Computed values

* AgInTe₃Zn in Cm, no. 8: r2SCAN shear modulus μ 17 GPa, E-modulus 45 GPa
* MgNaSb in P4/nmm, no. 129: r2SCAN maximum directional lattice thermal conductivity at 300 K from the Boltzmann transport equation with r2SCAN 2.79 W/mK